Compound, Symmetry, Method, Remark, Result
Cu2CaSrO4, P4/mmm, r2SCAN, -, site magnetic moment (max.) 0.46 Bohr magnetons; J_s 0.00 T; min(E_non-FM) − E_FM -34 meV per magnetic atom
AgSbKr2Cl6, Fm-3m, r2SCAN, -, volume 27.7 Å^3/atom
TaSnNa2N3, P6_3mc, r2SCAN, -, formation enthalpy -0.68 eV/atom
Pb3Ni2Ba12, I4/mmm, "the learned potential PET-OMATPES, at its own relaxed structure and not DFT's", -, mean atomic volume of the MLFF-optimized structure 42.38 Å^3/atom; formation energy ΔE_f with structures relaxed and evaluated by a machine-learned interatomic potential -0.356 eV/atom; MLIP energy above competing phases (MLIP-relaxed structures) 98 meV per atom
TlNi2As2, I4/mmm, r²SCAN+rVV10, -, net magnetization 0.00 μ_B/atom
FeAg2O4, Pnma, r²SCAN+U, -, theoretical density 6.28 g/cm³; formation energy ΔE_cp relative to the most competing phases 196 meV per atom; DOS at E_F 0.30 per eV per atom
Os2Na2Cs3O11, P1, r2SCAN, -, theoretical density 4.87 g/cm³; cohesion energy 4.29 eV/atom
orthorhombic LaScO3, Pnma, PBE, -, G 79 GPa; modulus of elasticity in tension 202 GPa
BeLi2TeBr2, R3m, r2SCAN, -, formation enthalpy -1.27 eV/atom
AgNa2F4, P2_1/c, r2SCAN, the magnetic order is undecided, net magnetization 0.14 μ_B/atom
AlMnRbF6, Imma, r²SCAN+U, -, formation enthalpy -3.44 eV/atom
half-Heusler PtTiGe, -, "r²SCAN, from the elastic constants", -, longitudinal sound velocity v_l (polycrystalline average) 5.08 km/s; polycrystalline transverse sound velocity 2.60 km/s; θ_D from the elastic constants C_ij 331 K
Tl2Dy3, P4/mbm, PBE, 4f moments left out, net magnetization 0.00 μ_B/atom
Pd4Nb5P4, I4/m, r2SCAN, -, theoretical density 8.62 g/cm³; formation energy ΔE_cp relative to the most competing phases 17 meV per atom; cohesion energy 5.60 eV/atom; DOS at E_F 0.41 per eV per atom
CrCsOF2, Cmcm, r²SCAN+rVV10, -, volume 17.2 Å^3/atom
TiHfPb2O6, R3m, r2SCAN, -, r2SCAN electronic dielectric constant 6.06